beta-Ga2O3 in C2/m, Ca on Ga's site next to Sn on Ga's site, charge +1, spin 1/2, on the Ga site with 6 O at a mean 2.00 Å and the Ga site with 6 O at a mean 2.00 Å, about C1 symmetry, nucleus: Ca with 6 O at 2.12 to 2.32 Å, part of the defect, 2.3 Å from the atom with the most spin; PBEsol on HSE06 geometries; eQV_zz/h for ⁴³Ca -3.47 MHz; atomic spin population (Voronoi partitioning) -0.002 electrons
adsorbed SiF on tetragonal WSi2(112) (Si termination, 12.9 O/nm² preadsorbed), slab area 1.24 × 10⁻¹⁴ cm² per cell; rev-vdW-DF2 (remark: the surface itself rearranges; the layer rearranges into a higher form than its reference, and a lower one may exist; may include a further rebuilding of the surface); shortest bond from adsorbate Si to surface Si 2.35 angstrom; adsorbate F–Si bond length 1.63 angstrom
oxygen vacancy near the a-ZrO2/a-Al2O3 interface, within a-Al2O3, 5.2 Å beyond interface 1, first shell of 3 Al; HISS (remark: one site in one model; a metastable level in HSE06; the same calculation in HSE06 missed its lab check); trap energy ET − EV for the +1/0 transition, with respect to the a-ZrO2 valence band 2.97 eV
H-covered Si0.5Ge0.5(100)(2×1) (two H per dimer, one on each atom), recoil ejection of GeH from the surface, kick 50° from the outward normal at a random open azimuth to the group GeH as a whole, which has 2 Ge-Ge and 1 Ge-Si bonds to the surface and whose Ge lies 1.45 Å below the highest atom, 1.22 nm² cell at 0 K; r²SCAN; pre-kick average length of its Ge-Ge surface bonds 2.45 angstrom; Ge–Si distance (bond to the surface, before recoil) 2.45 angstrom; Ge-H interatomic distance within the group, before the kick 1.54 angstrom; net Bader (AIM) charge on the group in the pre-recoil state -0.08 e